1. gas-phase ligand exchange Al(CH3)2Cl + Si(CH3)3(N(CH3)2) → Al(N(CH3)2)(CH3)2 + SiCl(CH3)3: ωB97M-V//ωB97X-D3(BJ) κ_Eckart (highest TS, 100 °C) 1, κ_Eckart (highest TS, 200 °C) 1, κ_Eckart (highest TS, 300 °C) 1, κ_Eckart (highest TS, 400 °C) 1